Formula, Space group, Functional, Result
Ca2La3Rh2, C2/m, r2SCAN, unscreened free-carrier plasma energy ħω_p 2.39 eV; lowest principal unscreened plasma frequency 1.80 eV; position of the lowest plasmon resonance 10.29 eV; −ε1/ε2 at 633 nm 0.26; percentage of solar radiation absorbed by an opaque slab 43 %; visible light transmission (VLT) through a 10 nm film 33 %
SrZn2Sn2, P4/nmm, r2SCAN, unscreened free-carrier plasma energy ħω_p 4.87 eV; lowest principal unscreened plasma frequency 1.57 eV; position of the lowest plasmon resonance 12.19 eV; percentage of solar radiation absorbed by an opaque slab 42 %; visible light transmission (VLT) through a 10 nm film 16 %; spectral extent of optical hyperbolicity 0.36 eV
Mg2Au3, Fdd2, r2SCAN, unscreened free-carrier plasma energy ħω_p 5.67 eV; lowest principal unscreened plasma frequency 5.51 eV; −ε1/ε2 at 633 nm 0.74; percentage of solar radiation absorbed by an opaque slab 27 %; visible light transmission (VLT) through a 10 nm film 21 %; spectral extent of optical hyperbolicity 0.00 eV
LiSc2Mg5, I4/mmm, r2SCAN, unscreened free-carrier plasma energy ħω_p 4.90 eV; lowest principal unscreened plasma frequency 4.59 eV; position of the lowest plasmon resonance 11.45 eV; −ε1/ε2 at 633 nm 0.35; percentage of solar radiation absorbed by an opaque slab 36 %; visible light transmission (VLT) through a 10 nm film 26 %